Simulation summary

- lead zirconate titanate 50/50 (Pb2ZrTiO6) in #160, Ge at the Ti position (Ge_Ti): HSE06 (remark: this charge state isn't settled) Ge displacement from the ideal lattice site, charge state +2 0.19 Å